Within GGA-PBEsol, CdSe [P6₃/mmc] is found to have an electronic DOS in a window of about ±0.2 eV centered on the Fermi energy of 0.059 states/eV per atom and an E − EWZ of 121.4 meV atom⁻¹.
cubic Laves phase YAl₂ was studied in r²SCAN, where its electronic DOS in a window of about ±0.2 eV centered on the Fermi energy equals 0.532 states/eV per atom, its direction-averaged Drude plasma frequency equals 3.702 eV and its ⟨ρλ⟩ (orientational average) equals 17.69 10⁻¹⁶ Ω m².